Computed values

Crystal; Case; Theory; Remark; Result
a free-standing (001) film of 6 cation layers cut from polar orthorhombic (Pca21) ZrO2; polar axis c, with 2 × (OH⁻ added on the positive face and H⁺ added on the negative face) per 27 Å² cell, faces named by its polarization as cut; r2SCAN+rVV10; "not checked against measurements; the film left that phase as it relaxed, and what it became depends on the search; sensitive to the arrangement of H"; vacuum level at the polarization's positive face minus that at its negative face 0.00 eV
a free-standing (111) film of 5 cation layers cut from polar orthorhombic (Pca21) HfO2; polar axis c, with 3 H2O taken up on each face and 1 × (H⁺ taken off on the positive face and H⁺ added on the negative face) per 45 Å² cell; r2SCAN+rVV10; "not checked against measurements; sensitive to the arrangement of H"; "vacuum level at the polarization's positive face minus that at its negative face 0.96 eV; change in ionisation energy from the bare film (from the bulk band edge, mean of both faces) -0.83 eV"
free-standing (101) slab of polar orthorhombic (Pca21) Hf0.5Zr0.5O2 with 12 cation layers; adsorbed OH⁻/H⁺ pairs at 1 per 37 Å² (anion on the positive face, cation on the negative), alternately stacked Hf and Zr planes, polar direction parallel to c; PBEsol on r2SCAN+rVV10 geometries; "not checked against measurements; sensitive to the arrangement of H"; vacuum level at the polarization's positive face minus that at its negative face 0.35 eV